Compound & System & Theory & Remark & Nuclear quadrupole coupling constant C_Q of ⁷¹Ga [MHz] & EFG asymmetry parameter η \\
\hline
InGaZnO$_4$ quenched into the amorphous state at 270 K ps⁻¹ & Ga atom (bonded to 4 O; to 5 O without the defect; 2.36 Å from the defect) at an O vacancy (charge 0; the missing O was bonded to 2 In and 1 Ga; nearest metals In at 1.7 Å, In at 2.1 Å, Ga at 2.4 Å, Ga at 3.1 Å and Ga at 3.4 Å) & r²SCAN & such values missed their lab check; a learned potential made the glass; the structure isn't a minimum in HSE06 & -19.0 & 0.77 \\